First-principles data

* a regular Si-O bond near the interface of orthorhombic Hf0.5Zr0.5O2(100) on amorphous SiO2, 0.6 Å into the amorphous SiO2 from interface 1, total charge 0, reaction: among the atoms of Si-O + H2O, a step that breaks Hf-O, Hf-O and O-H and forms Hf-O and O-H: HISS (remark: one path at one site in one model; not checked against measurements) energy of the initial state with respect to the neutral site plus free H2O -0.95 eV, relative energy of the final state (zero: separated neutral site and H2O gas molecule) 0.58 eV
* regular Si-O bond near the interface of SiO2 on the polar faces of 4H-SiC, 0.1 Å into the amorphous SiO2 from interface 1, the Si face, (0001), of 4H-SiC against SiO2, total charge 0, reaction: Si-O + H2O → Si-OH + H-O: HSE06 hybrid DFT (remark: one path at one site in one model; the bonds that change differ from those named; not checked against measurements) energy of the initial state with respect to the neutral site plus free H2O -2.62 eV, E_TS − E(site⁰) − E(H2O, gas) 2.53 eV, relative energy of the final state (zero: separated neutral site and H2O gas molecule) 2.35 eV
* V_O defect in the interface region of Si4O5N2 on Si(001), 4.7 Å into the amorphous Si4O5N2 from interface 1, total charge 0, reaction: among the atoms of Si-Si + H2O, a step that breaks O-H and forms Si-H: RPBE (remark: one path at one site in one model; may include a change elsewhere in the stack; not checked against measurements) energy of the initial state with respect to the neutral site plus free H2O 0.59 eV, relative energy of the final state (zero: separated neutral site and H2O gas molecule) -2.19 eV
* near-interface regular Zr–O bond, a-ZrO2 on a-SiO2, 2.1 Å into the amorphous ZrO2 from interface 1, total charge 0, reaction: Zr-O + H2O → Zr-OH + H-O: r2SCAN meta-GGA (remark: one path at one site in one model; the bonds that change differ from those named; an end point may not be fully relaxed; may include a change elsewhere in the stack; not checked against measurements) energy of the initial state with respect to the neutral site plus free H2O -0.59 eV
* an O vacancy near the interface of SiO2 on Si(001) (model 2), 5.0 Å into the amorphous SiO2 from interface 1, total charge 0, reaction: Si-Si + H2O → Si-OH + H-Si: HSE06 hybrid DFT (remark: one path at one site in one model; may include a change elsewhere in the stack; not checked against measurements) energy of the initial state with respect to the neutral site plus free H2O -0.21 eV, E_TS − E(site⁰) − E(H2O, gas) 1.12 eV, relative energy of the final state (zero: separated neutral site and H2O gas molecule) -1.90 eV
* an O vacancy near the interface of monoclinic HfO2(001) on amorphous SiO2, 6.0 Å into the amorphous SiO2 from interface 1, total charge 0, reaction: Si-Si + H2O → Si-OH + H-Si: RPBE (remark: one path at one site in one model; may include a change elsewhere in the stack; not checked against measurements) energy of the initial state with respect to the neutral site plus free H2O 0.35 eV, E_TS − E(site⁰) − E(H2O, gas) 2.12 eV, relative energy of the final state (zero: separated neutral site and H2O gas molecule) -0.16 eV
* vacant O site near the interface of SiO2 on the (001) surface of Si0.75Ge0.25 strained to Si, 2.0 Å into the amorphous SiO2 from interface 1, total charge 0, reaction: Si-Si + H2O → Si-OH + H-Si: r²SCAN+rVV10 (remark: one path at one site in one model; not checked against measurements) energy of the initial state with respect to the neutral site plus free H2O -0.40 eV, E_TS − E(site⁰) − E(H2O, gas) 0.68 eV, relative energy of the final state (zero: separated neutral site and H2O gas molecule) -1.49 eV
* a regular Al-Sn bond near the interface of amorphous Al2O3 on SnO(001), 0.7 Å into the SnO from interface 1, total charge 0, reaction: Al-Sn + H2O → Al-OH + H-Sn: HSE06+D3(BJ) (remark: one path at one site in one model; an end point may not be fully relaxed; the reactants have a lower arrangement; not checked against measurements) energy of the initial state with respect to the neutral site plus free H2O -0.49 eV
* near-interface regular Zn–O bond, a-HfO2 on a-InGaZn4O7, 1.9 Å into the amorphous InGaZn4O7 from interface 2, total charge 0, reaction: Zn-O + H2O → Zn-OH + H-O: HISS (remark: one path at one site in one model; not checked against measurements) energy of the initial state with respect to the neutral site plus free H2O -0.38 eV, E_TS − E(site⁰) − E(H2O, gas) 0.45 eV, relative energy of the final state (zero: separated neutral site and H2O gas molecule) 0.08 eV
* a regular Zn-O bond near the interface of amorphous Al2O3 on amorphous InGaZn4O7, 0.1 Å into the amorphous InGaZn4O7 from interface 2, total charge 0, reaction: Zn-O + H2O → Zn-OH + H-O: HISS (remark: one path at one site in one model; the bonds that change differ from those named; an end point may not be fully relaxed; not checked against measurements) energy of the initial state with respect to the neutral site plus free H2O 0.36 eV
* regular Zn–O bond near the a-SiO2/a-InGaZnO4 interface (model 2), 0.1 Å into the amorphous SiO2 from interface 1, total charge 0, reaction: Zn-O + H2O → Zn-OH + H-O: HSE06 hybrid DFT (remark: one path at one site in one model; not checked against measurements) energy of the initial state with respect to the neutral site plus free H2O 0.71 eV, E_TS − E(site⁰) − E(H2O, gas) 0.74 eV, relative energy of the final state (zero: separated neutral site and H2O gas molecule) 0.08 eV
* O vacancy near the interface of SiO2 on relaxed Si0.25Ge0.75(001), 0.1 Å into the Si0.25Ge0.75 from interface 1, total charge 0, reaction: Si-Si + H2O → Si-OH + H-Si: HSE06 hybrid DFT (remark: one path at one site in one model; not checked against measurements) energy of the initial state with respect to the neutral site plus free H2O 0.13 eV, E_TS − E(site⁰) − E(H2O, gas) 2.33 eV, relative energy of the final state (zero: separated neutral site and H2O gas molecule) 0.43 eV